At the HSE06 level, the neutral fluorine vacancy (VF) (site 1 of 6) in a sheet of CaSb2F12 (30-atom supercell) shows a calculated largest energy gap near the Fermi level of 2.875 eV, a calculated E_LUMO − E_HOMO of 2.272 eV, a total magnetic moment per cell of 1 μ_B and a largest local spin magnetic moment μ_spin of 0.153 μ_B.
According to HISS, substitutional cadmium on the aluminum site (CdAl) in WMnAl2O8 (Cmmm, No. 65) (1/4 substitution) has a calculated largest energy gap near the Fermi level of 1.180 eV, a calculated E_LUMO − E_HOMO of 0.700 eV, a total magnetic moment per cell of 5 μ_B and a largest local spin magnetic moment μ_spin of 2.771 μ_B.
At the HSE06 level, ordered Cd0.75Zn0.25S0.75Se0.25 (Amm2, No. 38) shows a calculated largest energy gap near the Fermi level of 1.811 eV and a calculated E_LUMO − E_HOMO of 1.811 eV.
According to HSE06+D3(BJ), the neutral selenium vacancy (VSe) (site 1 of 3) in ordered Hf0.8Zr0.2Se2 (C2/m, No. 12) (45-atom supercell) has a calculated largest energy gap near the Fermi level of 1.368 eV and a calculated E_LUMO − E_HOMO of 0.000 eV.
According to HSE06, a neutral Se interstitial in Re2SeTe3 (P-1) (36-atom cell) has a calculated largest energy gap near the Fermi level of 0.890 eV and a calculated E_LUMO − E_HOMO of 0.890 eV.
At the r2SCAN+rVV10 level, Br substituting for I (next to 3 Cs, 1 In and 2 Rb) in Cs2RbInI4 (P2/m) (1 in 16) shows a calculated largest energy gap near the Fermi level of 3.238 eV and a calculated E_LUMO − E_HOMO of 3.238 eV.
At the r2SCAN-L level, substitutional cadmium on the lutetium site (CdLu) (site 1 of 2) in Bi3LuO6 (R-3, No. 148) (1/4 substitution) shows a calculated largest energy gap near the Fermi level of 2.366 eV and a calculated E_LUMO − E_HOMO of 0.000 eV.
According to mBJ, ordered HfSn0.5Ge0.5O4 (Pm, No. 6) has a calculated largest energy gap near the Fermi level of 3.824 eV and a calculated E_LUMO − E_HOMO of 3.824 eV.